DFT results

ordered CdTe0.5Se0.5 (P-4m2) was studied in PBE0, where its theoretical bandgap energy equals 1.8 eV. ordered Sb2Se0.25S2.75 (Pm) was studied in PBE+D3(BJ), where its volume equals 24 Å³/atom. ZrHf5N6 (C2/m) was studied in r²SCAN, where its D(E) averaged from about 0.4 eV below to about 0.4 eV above EF equals 0.281 states/eV per atom. The (010) surface plane of Ta2O5 (tantalum pentoxide) (Cmmm) (13.1 Å thick) was studied in PET-OMAD-S (machine-learned potential), where its surface formation energy equals 0.8 J/m². Within LDA, Cr substituting for W in WSiC2 (P63mc) (1 in 8) (remark: doubtful: it includes the strain energy of another functional's geometry) is found to have a ΔE_sub of 0.1 eV. Within PET-OMat-S (machine-learned potential), a ruthenium-on-indium substitution (site 4 of 5) in In5N2P3 (Cm) (1 in every 15 substituted) is found to have a ΔE_sub of 0.5 eV. Within PBE, a neutral vacancy on the germanium sublattice (site 2 of 4) in ordered Sn0.375Si0.125Ge0.5 (P3m1) (32 atoms/cell) is found to have an average nearest-neighbor outward relaxation at the defect site of -0.254 angstrom and a largest displacement of a host atom of 0.279 angstrom. Neutral interstitial copper in ordered GaTe0.5Se0.5 (P3m1) (48-atom simulation cell, with respect to the elemental phases) was studied in PET-OMat-S+D3(BJ) (machine-learned potential), where its formation enthalpy equals 1.1 eV. GaInAsN (I212121) was studied in PBEsol (remark: doubtful), where its D(E) averaged from about 0.4 eV below to about 0.4 eV above EF equals 0.018 states/eV per atom. Within r²SCAN+rVV10, an antimony-on-tellurium substitution in 2H-molybdenum ditelluride (25% Sb doping) is found to have an a-axis length of 3.501 angstrom, a lattice parameter c of 14.01 angstrom, an average distance from the impurity site to the 3 nearest atoms of 2.780 angstrom and a volume change per atom of -3.875 %. Within HSE06@PBE, the (11-20) surface plane of TaNaN2 (R-3m) (9.3 Å thick) is found to have an E_vac − E_VBM of 4.5 eV. Cu2IrOsO6 (R-3) was studied in SevenNet-0 (machine-learned potential), where its Voigt–Reuss–Hill shear modulus equals 32.91 GPa, its Young's modulus E in the Hill approximation equals 93.87 GPa, its max. Γ phonon freq. (computed cell) equals 566.7 cm^-1 and its mixing energy relative to CuOsO3 and CuIrO3 in the R-3c structure equals -21.12 meV per atom.